DFT results

[r2SCAN+U] Ag2MnFe2P3O12 (C2/c): conduction-band effective mass = 13.00 m₀
[DFT-HSE06] GaSnCl3 (R-3): calculated Eg (direct) = 3.91 eV, calculated band-gap energy (incl. SOC) = 3.75 eV, calculated minimum direct band gap with spin-orbit coupling = 3.89 eV
[DFT-r2SCAN] Mo2PaO8 (Cm): hole effective mass along [010] = 4.2 m₀, hole effective mass mh* at 13° to the [101] axis = 14 m₀
[DFT-r2SCAN] RhFeMnSi (F-43m): Mn 3d PDOS per atom integrated over occupied states = 5.7, EF-referenced center of mass of the occupied Mn 3d partial DOS = -2.72 eV, Fe 3d PDOS per atom integrated over occupied states = 7.0, EF-referenced center of mass of the occupied Fe 3d partial DOS = -1.84 eV, Rh 4d PDOS per atom integrated over occupied states = 8.4, EF-referenced center of mass of the occupied Rh 4d partial DOS = -3.68 eV
[DFT-r2SCAN] RhMnBaO6 (P312): band gap pressure coefficient = -12.0 meV/GPa, calculated V(dE_g/dV) = 1.16 eV, calculated hydrostatic deformation potential of the lowest direct gap (dE/d ln V) = 0.77 eV, normalized volume derivative of the magnetic moment, (V/M)(dM/dV) = 0.38, hydrostatic bulk modulus = 96.2 GPa
[DFT-r2SCAN] GaAgMg (Pmma): spectral width of the indefinite-permittivity range = 0.00 eV, mean imaginary dielectric constant ε₂ due to interband transitions at wavelengths of 800 to 2500 nm = 40
[DFT-r2SCAN] Gd3LaS6 (P21/m): electron DOS effective mass = 0.85 m₀, conduction band effective density of states Nc at 300 K = 2e+19 cm⁻³, energy of the next same-spin conduction band above the lowest conduction band = 0.53 eV, effective mass of holes = 0.77 m₀, m*_DOS,h = 0.96 m₀, effective density of states in the valence band at 300 K = 2.4e+19 cm⁻³
[DFT-r2SCAN] Zn15Mg2Sc2 (R-3m): bare Drude plasma energy = 4.29 eV, unscreened plasma energy (minimum over polarisation directions) = 4.20 eV, energy of the lowest-lying plasmon = 12.68 eV, opaque-surface solar absorptance α_sol = 35 %, visible light transmittance of a 10 nm film = 12 %, spectral width of the indefinite-permittivity range = 0.00 eV
[DFT-r2SCAN] NpUO5 (C2/c): E_f = -3.40 eV per atom
[DFT-r2SCAN] FeSc2Si2 (Immm): magnetization M = 0.00 μB/atom
[r2SCAN+rVV10] CaRhBi3 (Amm2): Vzz at the Ca nucleus = -1.08 ×10²¹ V/m², Ca quadrupolar asymmetry parameter ηQ = 0.55, magnitude of the Ca quadrupole coupling constant = 1.07 MHz, max. NQR freq. (Ca) = 0.222 MHz, Vzz at the Rh nucleus = -1.56 ×10²¹ V/m², Rh quadrupolar asymmetry parameter ηQ = 0.08
[DFT-r2SCAN] ZnZr5Sb3 (P63/mcm): bulk modulus K = 122 GPa